Ba2Pt3Ge3 (P63/mcm) was studied in r2SCAN+rVV10, where its maximum magnetic moment on an individual atom equals 0.16 Bohr magnetons, its volume magnetization μ0M equals 0.00 T and its energy change from FM to the most stable non-FM ordering equals -21 meV per magnetic atom.
Nd3Er4Pt3 (P63mc) was studied in r2SCAN meta-GGA (remark: 4f moments left out), where its maximum magnetic moment on an individual atom equals 0.14 Bohr magnetons, its volume magnetization μ0M equals 0.10 T, its spin polarization ratio at the Fermi energy (absolute value) equals 18 % and its energy change from FM to the most stable non-FM ordering equals 10 meV per magnetic atom.
Within r2SCAN+U, Ba4La8Zn3FeO20 (P-42m) (remark: the magnetic order is undecided) is found to have a maximum magnetic moment on an individual atom of 3.22 Bohr magnetons, a volume magnetization μ0M of 0.08 T and an energy change from FM to the most stable non-FM ordering of 0.0 meV per magnetic atom.
Within r2SCAN meta-GGA, Ag7V8O24 (Pm) (remark: the magnetic order is undecided) is found to have a maximum magnetic moment on an individual atom of 0.35 Bohr magnetons, a volume magnetization μ0M of 0.02 T, a spin polarization ratio at the Fermi energy (absolute value) of 50 % and an energy change from FM to the most stable non-FM ordering of 0.0 meV per magnetic atom.